DFT results

Within r2SCAN+rVV10, an isolated Bi adatom on single-layer MoSe2 is found to have a distance to the closest Se atom at the transition state for the easiest surface hop of 3.56 angstrom, a zTS − z_top(clean) for the lowest-barrier hop of 3.12 angstrom, a Bader charge at the transition state for the most favourable hop of 0.10 e and an abs(ms) of the adatom from Hirshfeld partitioning, saddle point of the lowest-barrier hop of 2.62 Bohr magnetons. a single Pb adatom on monolayer 1T-PtSe2 was studied in r2SCAN+rVV10 (remark: may depend on the cell and k-mesh), where its distance to the closest Se atom at the transition state for the easiest surface hop equals 2.80 angstrom, its zTS − z_top(clean) for the lowest-barrier hop equals 2.12 angstrom, its Bader charge at the transition state for the most favourable hop equals 0.63 e and its abs(ms) of the adatom from Hirshfeld partitioning, saddle point of the lowest-barrier hop equals 0.37 Bohr magnetons.